First-principles data

With DD-PBE0 on HSE06 geometries, we obtain for Ga on the As site next to C at the As position in ZB gallium arsenide (q = 0, S = 1/2, approximate Cs symmetry) (remark: probably depends on the cell's size) a net spin on all the As atoms of 0.44 electrons, a net spin on all the C atoms of 0.00 electrons and a net spin on all the Ga atoms of 0.56 electrons.